DFT results

Q: What does r²SCAN+rVV10 give for a free-standing (-101) film of 12 cation layers cut from monoclinic (P21/c) ZrO2 (bare) (remark: the same calculation in HSE06 missed its lab check; the k-mesh can miss a band edge)?
A: The IE from the bulk valence band edge (two-face mean) is 6.54 eV.

Task: estimate the HSE06 on r²SCAN+rVV10 geometries result for a T-phase (P42/nmc) Hf0.5Zr0.5O2 (100) film with 8 layers of metal ions and vacuum on both sides ((hkl) in the 3.6 × 3.6 × 5.2 Å cell setting, Hf/Zr ordered in alternate planes, in-plane εxx = εyy = +3%, no adsorbates) (remark: this method missed its lab check; it may have no barrier to the lower form; only metastable; the k-mesh can miss a band edge).
Answer: IE from the bulk valence band edge (two-face mean) 7.76 eV

Q: What does HSE06 on r²SCAN+rVV10 geometries give for a T-phase (P42/nmc) HfO2 (001) film with 4 layers of metal ions and vacuum on both sides (hkl relative to a 3.6 Å × 3.6 Å × 5.2 Å cell, unpassivated) (remark: this method missed its lab check; it may have no barrier to the lower form; only metastable; the k-mesh can miss a band edge)?
A: The IE from the bulk valence band edge (two-face mean) is 8.92 eV.